1. NiTi(BO$_3$)$_2$ (R$\bar{3}$, #148): r2SCAN+U E$_{form}$ -2.58 eV/atom
2. molybdenum oxide (MoO$_2$) (Pnma, #62): r2SCAN E$_{form}$ -2.10 eV/atom [experiment: MoO2 (P21/c): formation enthalpy = -588.9 kJ/mol, or -2.035 eV/atom (298 K)]
3. indium tantalum nitride (InTaN$_2$) (P6$_3$/mmc, #194): r2SCAN E$_{form}$ -0.46 eV/atom
4. Mn$_8$VSi$_{15}$O$_{40}$ (P$\bar{1}$, #2): r2SCAN+U E$_{form}$ -2.77 eV/atom
5. Hf$_2$BN (P$\bar{6}$m2, #187): r2SCAN E$_{form}$ -1.37 eV/atom
6. HfZr$_2$GeO$_8$ (I$\bar{4}$2m, #121): HSE06 E$_{form}$ -3.13 eV/atom
7. thallium copper scandium sulfide (Tl$_4$Cu$_5$Sc$_9$S$_{18}$) (P31m, #157): r2SCAN+rVV10 E$_{form}$ -1.50 eV/atom
8. NaMg6AlGe3O13(OH)F (P-1): r2SCAN E$_{form}$ -2.56 eV/atom
9. cesium cobalt germanide (CsCo$_{24}$Ge$_{26}$) (C2, #5): r2SCAN E$_{form}$ -0.01 eV/atom
10. gallium molybdenum nitride (Ga$_3$Mo$_6$N$_4$) (P$\bar{6}$m2, #187): r2SCAN E$_{form}$ -0.33 eV/atom
11. CsMg6Ti11Cd3ZnB30 (P3m1): r2SCAN E$_{form}$ -0.71 eV/atom
12. Ti3AlH (Pm-3m): r2SCAN E$_{form}$ -0.41 eV/atom
13. AlPoI (Pmn21): r2SCAN+rVV10 E$_{form}$ -0.51 eV/atom
14. lead niobium oxide (PbNb$_2$O$_6$) (C2/c, #15): r2SCAN E$_{form}$ -2.62 eV/atom
15. Ti8Ta4Sn5C8 (P-6m2): r2SCAN E$_{form}$ -0.78 eV/atom
16. Mg2P7Br (P-31m): r2SCAN E$_{form}$ -0.46 eV/atom
17. beryllium molybdenum oxide (BeMoO$_4$) (Pm$\bar{3}$n, #223): r2SCAN E$_{form}$ -2.35 eV/atom
18. Mn-Ni-Sn compound MnNiSn (Cmcm, #63): r2SCAN E$_{form}$ -0.17 eV/atom
19. hafnium bismuth nitride (Hf$_3$Bi$_2$N$_2$) (R$\bar{3}$m, #166): r2SCAN+D4 E$_{form}$ -1.14 eV/atom
20. cesium thorium iridium germanide (CsThIr$_4$Ge$_4$) (P4/nmm, #129): r2SCAN E$_{form}$ -0.61 eV/atom
21. CaAg$_2$GeS$_4$ (I$\bar{4}$2m, #121): r2SCAN E$_{form}$ -0.80 eV/atom
22. N$_2$H$_8$ThW$_6$S$_{20}$Br$_8$Cl$_6$ (P$\bar{1}$, #2): HSE06+D3 E$_{form}$ -0.65 eV/atom
23. lutetium iron boride (LuFeB$_2$) (Pnma, #62): r2SCAN E$_{form}$ -0.50 eV/atom
24. Hf$_2$GeO$_6$ (I4$_1$/a, #88): r2SCAN E$_{form}$ -3.13 eV/atom
25. K3TaSe4 (Ama2): r2SCAN+rVV10 E$_{form}$ -1.26 eV/atom
26. GaSbO4 (I41md): r2SCAN+rVV10 E$_{form}$ -1.87 eV/atom
27. thulium titanium carbide (TmTi$_{30}$C$_{31}$) (R$\bar{3}$, #148): r2SCAN E$_{form}$ -0.94 eV/atom
28. Ca2ScSi2 (P4/mbm): r2SCAN E$_{form}$ -0.54 eV/atom
29. rubidium silver vanadium telluride (Rb$_2$AgVTe$_4$) (Fddd, #70): r2SCAN+rVV10 E$_{form}$ -0.71 eV/atom
30. lithium nickel tin oxide (Li$_4$NiSn$_4$O$_{12}$) (P2$_1$, #4): r2SCAN E$_{form}$ -1.81 eV/atom
31. PdTi$_8$Ge$_4$Te$_8$ (R$\bar{3}$m, #166): r2SCAN E$_{form}$ -0.69 eV/atom
32. RbZr$_{10}$O$_4$N$_8$ (P2$_1$/m, #11): r2SCAN E$_{form}$ -2.31 eV/atom